Calculated properties

Formula; Space group; Case; Method; Work function [eV]
(231)-oriented tetragonal Ni₄Si surface; I4/m, #87; spin polarization neglected; r²SCAN; 5.0
(041)-oriented orthorhombic Pr₂PdSn₆ surface; Cmmm, #65; -; r²SCAN; 3.8